- freestanding (001)-oriented tetragonal ZrO₂ (P42/nmc) thin film with a thickness of 6 cation layers, indexed with a = 3.6 Å, b = 3.6 Å, c = 5.2 Å, coverage of 1 H₂O per 26 Å² on each surface: one-shot HSE06 on r2SCAN+rVV10 orbitals and geometries (remark: not checked against measurements) energy of the parent bulk crystal relative to the bulk monoclinic (P21/c) phase 96.6 meV per cation
- freestanding (111)-oriented HfO₂ thin film 5 cation layers thick, cut from the ferroelectric orthorhombic Pca2_1 phase, top and bottom surfaces each with 5 adsorbed H₂O per 45 Å² cell, polar direction c: one-shot HSE06 on r2SCAN+rVV10 orbitals and geometries (remark: not checked against measurements) energy of the parent bulk crystal relative to the bulk monoclinic (P21/c) phase 71.9 meV per cation
- a free-standing (111) film of 5 cation layers cut from non-polar orthorhombic (Pbcn) Hf0.5Zr0.5O2, indexed on a 4.9 × 5.7 × 5.2 Å cell, Hf and Zr in alternate planes, bare: one-shot HSE06 on r2SCAN+rVV10 orbitals and geometries (remark: not checked against measurements) energy of the parent bulk crystal relative to the bulk monoclinic (P21/c) phase 82.2 meV per cation